Computed values

crystal; system; method; remark; In 1s binding energy shift in the initial-state approximation, relative to the In mean in the pristine film [eV]; In 1s binding energy shift without final-state effects, relative to the same atom in the absence of the defect [eV]
amorphous In-Ga-Zn oxide (In:Ga:Zn = 4:1:1); "In atom (bonded to 5 O; to 6 O without the defect; 2.44 Å from the defect) at an O vacancy (charge +2; the missing O was bonded to 3 In and 1 Zn; nearest metals In at 2.4 Å, In at 2.4 Å, In at 2.5 Å, Zn at 2.5 Å and Zn at 3.2 Å)"; r2SCAN; "not checked against measurements; a learned potential made the glass; without the cell's charged background, about 0.2 eV higher per unit of positive charge; with the core hole its sign may differ"; 0.17; 0.34
amorphous InGaZnO4 of low density (5.53 g/cm³); "In atom (bonded to 5 O; 2.87 Å from the defect) at an O vacancy holding one H (charge -1; as H on metal; the missing O was bonded to 2 In and 1 Ga; nearest metals In at 1.4 Å, In at 2.1 Å, Ga at 2.7 Å, Ga at 3.2 Å and Zn at 3.2 Å)"; r2SCAN; "not checked against measurements; a learned potential made the glass; it may ionize in a larger cell; metals trap two of the electrons, and in HSE06 such forms are almost never as stable as charge +1; without the cell's charged background, about 0.2 eV higher per unit of positive charge; with the core hole its sign may differ"; 0.01; -0.04